Computed values

decomposition of adsorbed BHOC(CF₃)(CHC(CF₃)(O)) to adsorbed hfac and BH on Ir(100), hfac: hexafluoroacetylacetonate by harmonic transition-state theory on RPBE//rev-vdW-DF2 → log10 of the forward rate constant in s⁻¹ at 200 °C 6.3, log10 of the forward rate constant in s⁻¹ at 300 °C 7.4, log10 of the forward rate constant in s⁻¹ at 400 °C 8.2, base-10 logarithm of the per-site reverse rate constant in s⁻¹ at 300 °C and unit coverages 2.0
the reaction CH3C(CH3)NH* → CH3C(CH3)N* + H* on Al-terminated Ni2Al3(10-11) by harmonic transition-state theory on rev-vdW-DF2 (remark: this method missed its lab check on barriers; the surface itself rearranges) → log10 of the forward rate constant in s⁻¹ at 200 °C -1.1, log10 of the forward rate constant in s⁻¹ at 300 °C 1.5, log10 of the forward rate constant in s⁻¹ at 400 °C 3.3, base-10 logarithm of the per-site reverse rate constant in s⁻¹ at 300 °C and unit coverages -1.1, log10 of the reaction probability per incident gas molecule at 300 °C 0.0
Langmuir–Hinshelwood step cyclo[CCH(O)CH₂CH₂CCHCHCH₂](a) + O(a) → cyclo[CCH(O)CH₂CH₂CCHCHCH](a) + OH(a) over Rh(100) by harmonic transition-state theory on RPBE//rev-vdW-DF2 → log10 of the forward rate constant in site⁻¹ s⁻¹ at 200 °C and unit coverages 2.2, log10 of the forward rate constant in site⁻¹ s⁻¹ at 300 °C and unit coverages 4.1, log10 of the forward rate constant in site⁻¹ s⁻¹ at 400 °C and unit coverages 5.4, base-10 logarithm of the per-site reverse rate constant in s⁻¹ at 300 °C and unit coverages 0.5
HCOOH* → HCOO* + H* on acac-precovered Ru(0001) (2.5 acac/nm²), 1.59 nm² cell, acac: acetylacetonate by harmonic transition-state theory on RPBE//rev-vdW-DF2 (remark: the reactant is unbound in this method, so this means little) → log10 of the forward rate constant in s⁻¹ at 200 °C 13.0, log10 of the forward rate constant in s⁻¹ at 300 °C 13.1, log10 of the forward rate constant in s⁻¹ at 400 °C 13.1
the reaction SiH3N(CH3)2* → N(CH3)2* + SiH3* on Si-terminated CoSi2(111) precovered with 1.8 PF3 per nm², 1.12 nm² cell by harmonic transition-state theory on RPBE//rev-vdW-DF2 (remark: a lower path may have been missed; may be too fast, as any rise to the separated fragments isn't counted; the reactant is unbound in this method, so this means little) → log10 of the forward rate constant in s⁻¹ at 200 °C 7.7, log10 of the forward rate constant in s⁻¹ at 300 °C 8.5, log10 of the forward rate constant in s⁻¹ at 400 °C 9.0
splitting of surface-bound SiCl₃CH₂CHCH₂ into surface-bound SiCl₂CH₂CHCH₂ and one chlorine adatom on the nickel/silicon-terminated (010) face of NiSi (b the shortest axis, c the longest) by harmonic transition-state theory on rev-vdW-DF2 (remark: this method missed its lab check on barriers; the saddle is mainly another motion than the bond's breaking) → log10 of the forward rate constant in s⁻¹ at 200 °C 7.4, log10 of the forward rate constant in s⁻¹ at 300 °C 8.2, log10 of the forward rate constant in s⁻¹ at 400 °C 8.8, base-10 logarithm of the per-site reverse rate constant in s⁻¹ at 300 °C and unit coverages -1.2, log10 of the reaction probability per incident gas molecule at 300 °C 0.0
Mo(NH₂)(PF₃)₂_ads → Mo(NH₂)(PF₃)_ads + PF₃_ads on Mo₂N(001) (β phase, Mo/N surface termination) by harmonic transition-state theory on r²SCAN+rVV10//rev-vdW-DF2 (remark: the same calculation in rev-vdW-DF2 missed its lab check on barriers; an earlier saddle may be higher; only an estimate, as no saddle converged) → log10 of the forward rate constant in s⁻¹ at 200 °C 10.5, log10 of the forward rate constant in s⁻¹ at 300 °C 11.1, log10 of the forward rate constant in s⁻¹ at 400 °C 11.5, base-10 logarithm of the per-site reverse rate constant in s⁻¹ at 300 °C and unit coverages 10.5
reaction of adsorbed NH₃ with adsorbed iodine to form adsorbed NH₂ and adsorbed HI on Al/Cu-terminated θ-CuAl₂(101) by harmonic transition-state theory on RPBE//rev-vdW-DF2 (remark: only an estimate, as no saddle converged) → log10 of the forward rate constant in site⁻¹ s⁻¹ at 200 °C and unit coverages -3.1, log10 of the forward rate constant in site⁻¹ s⁻¹ at 300 °C and unit coverages -0.4, log10 of the forward rate constant in site⁻¹ s⁻¹ at 400 °C and unit coverages 1.6, base-10 logarithm of the per-site reverse rate constant in s⁻¹ at 300 °C and unit coverages 10.1
reaction Mo(PhEt)2* + O* → Mo(cyclo[C(CHCH3)CHCHCHCHCH])(PhEt)* + OH* on Mo(111), PhEt: ethylbenzene by harmonic transition-state theory on r²SCAN+rVV10//rev-vdW-DF2 (remark: the same calculation in rev-vdW-DF2 missed its lab check on barriers; an adsorbate's ring lies on the surface, and has nearly left its metal) → log10 of the forward rate constant in site⁻¹ s⁻¹ at 200 °C and unit coverages 6.5, log10 of the forward rate constant in site⁻¹ s⁻¹ at 300 °C and unit coverages 7.5, log10 of the forward rate constant in site⁻¹ s⁻¹ at 400 °C and unit coverages 8.1
reaction Al(N(CH3)2)3* → Al(N(CH3)2)2* + N(CH3)2* on Al-terminated RuAl(100) precovered with 1.9 chd per nm², 1.61 nm² cell, chd: 1,3-cyclohexadiene by harmonic transition-state theory on rev-vdW-DF2 (remark: this method missed its lab check on clean surfaces' barriers; the layer rearranges into a higher form than its reference, and a lower one may exist; may be too fast, as any rise to the separated fragments isn't counted) → log10 of the forward rate constant in s⁻¹ at 200 °C 5.8, log10 of the forward rate constant in s⁻¹ at 300 °C 7.0, log10 of the forward rate constant in s⁻¹ at 400 °C 7.9, log10 γ (reaction probability per gas-phase collision with the surface, no blocking by the layer, 300 °C) -3.5
AlH₂Cl* → AlHCl* + H*, Al/Cu-terminated η2-CuAl(001), axes b < c < a by harmonic transition-state theory on r²SCAN+rVV10//rev-vdW-DF2 (remark: the same calculation in rev-vdW-DF2 missed its lab check on barriers) → log10 of the forward rate constant in s⁻¹ at 200 °C 5.5, log10 of the forward rate constant in s⁻¹ at 300 °C 6.9, log10 of the forward rate constant in s⁻¹ at 400 °C 7.8, base-10 logarithm of the per-site reverse rate constant in s⁻¹ at 300 °C and unit coverages 9.3, log10 of the reaction probability per incident gas molecule at 300 °C 0.0
reaction Si3H8* → SiH3SiH2* + SiH3* on Si-terminated IrSi(011) (axes b < a < c) precovered with 8.9 Cl per nm², 1.57 nm² cell by harmonic transition-state theory on optB88-vdW//rev-vdW-DF2 (remark: the same calculation in rev-vdW-DF2 missed its lab check on clean surfaces' barriers; only an estimate, as no saddle converged) → log10 of the forward rate constant in s⁻¹ at 200 °C -15.1, log10 of the forward rate constant in s⁻¹ at 300 °C -10.1, log10 of the forward rate constant in s⁻¹ at 400 °C -6.5, base-10 logarithm of the per-site reverse rate constant in s⁻¹ at 300 °C and unit coverages -20.3, log10 γ (reaction probability per gas-phase collision with the surface, no blocking by the layer, 300 °C) -21.6